At the DFT (r2SCAN) level, Ba₂ScO₃Cl in P4/nmm, #129 shows a V/N of 18.8 Å³ per atom.

At the DFT (r2SCAN) level, Ba2Sb in Fm-3m (on the lattice of Ba2As) shows a mean NN distance of 3.397 Å and a mean distance d_avg of the 8 nearest atoms from the Sb site of 3.397 Å.

At the r²SCAN+D3(BJ)-ATM level, Sc₂Ag₃ in I4/mmm, #139 shows a V/N of 18.9 Å³ per atom.

At the DFT-LDA level, Rb₂CaCl₂I₂ in I4/mmm, #139 shows a single-crystal elastic constant C13 of 7.38 GPa, a single-crystal elastic constant C33 of 37.28 GPa, a single-crystal elastic constant C44 of 4.14 GPa, a ν_VRH of 0.304, a longitudinal sound speed in the polycrystalline material of 3.054 km/s and a polycrystalline shear wave velocity of 1.620 km/s.

According to EAM (force field), TaAu5 in C2/m (remark: doubtful: it relaxed to a cell whose proportions differ from the given one's by over 8%) has a V/N of 17.4 Å³ per atom.

According to rVV10, ZrVI₆ in P3̄1m, #162 (at 2 GPa) (remark: not the ground state) has a lowest optical-branch frequency at the BZ center (negative for an imaginary mode) of 59.31 1/cm.

At the DFT-LDA level, Ca₂MgTe₃ in Immm, #71 shows a V/N of 28.5 Å³ per atom.

According to HSE06+D3(BJ), ScAuTe3 in Cmc21 has an E_form of -0.58 eV atom⁻¹.

At the AM05+SOC level, BaNa2Mg in Fm-3m shows a D(E) averaged from about 0.2 eV below to about 0.2 eV above EF of 0.982 states/eV per atom and an average Fermi velocity of 3.578 10⁵ m/s.

At the DFT-LDA level, Zr₂N in Pnnm, #58 shows a D(E) averaged from about 0.2 eV below to about 0.2 eV above EF of 0.537 states/eV per atom.

At the DFT (PBEsol) level, La₂ZnCu in Amm2, #38 shows a lowest optical-branch frequency at the BZ center (negative for an imaginary mode) of 64.87 1/cm.

At the hybrid DFT (HSE06) level, Cu₂CdSiSeTe₃ in Cm, #8 (-3% uniaxial strain along [100], other dimensions held) shows a calculated Eg of 1.34 eV.

At the DFT (r2SCAN) level, ordered Hg₀.₂₅Zn₀.₇₅S₀.₅Te₀.₅ in R3m, #160 shows a calculated Eg of 0.00 eV.

According to DFT (r2SCAN), LiNbO3-type zinc metatitanate in R3c, #161 (+1.6% uniaxial strain along [1-100], other dimensions held) has an energy relative to the unstrained structure of 2.687 meV per atom and a uniaxial stress (+ tensile, − compressive) of 5.131 GPa.

At the r²SCAN+D3(BJ) level, BiGaO2S in P4mm shows a lowest optical-branch frequency at the BZ center (negative for an imaginary mode) of 109.4 1/cm, an average high-frequency dielectric constant of 6.443, a n∞ (orientational average) of 2.538 and an extraordinary minus ordinary refractive index of -0.269.

At the DFT (PBEsol) level, CsKPH in P3m1, #156 shows an ε(0) of 12.7.